r²SCAN gives In3Ga2P4As (I-4m2) an average volume per atom of 23.9 Å³ per atom.
PET-OMat-S (machine-learned potential) gives HfMnIr (Imma) an average volume per atom of 15.8 Å³ per atom.
vdW-DF3-opt2 predicts that Zr4GeC2Se (P-6m2) has an average volume per atom of 16.3 Å³ per atom.
HSE predicts that RuRhNi2Cu8 (I4/mmm) (remark: doubtful) has an average volume per atom of 12.2 Å³ per atom.